DFT results

| Crystal | System | Theory | Remark | Net spin moment (charge state +5) [μB] | Length of the S atom's shortest bond, to O (charge state +5) [Å] | Intrinsic atomic orbital (IAO) charge of the S atom (charge state +5) [e] | Largest Hirshfeld spin of one atom, on S (charge state +5) [μB] |
|---|---|---|---|---|---|---|---|
| an O vacancy with added S near the interface of amorphous HfO2 on amorphous InGaZnO4 | 0.0 Å into the amorphous HfO2 from interface 1 | hybrid DFT (HSE06) | one site in one model; the passivant doesn't stay bonded at the defect | 1 | 1.505 | 1.23 | 0.49 |